First-principles data

RaSrHf2O6 (Cmmm) / DFT-r2SCAN / total magnetic moment per atom: 0.00 Bohr magnetons per atom
AlSbBr6 (Cm) / DFT-r2SCAN / electronic part of the relative permittivity at the r²SCAN level: 3.74
RaMn2Bi2 (I4/mmm) / DFT-r2SCAN / computed bandgap energy: 0.61 eV
ZnB2Se4 (I-4) / r2SCANh / computed bandgap energy: 3.24 eV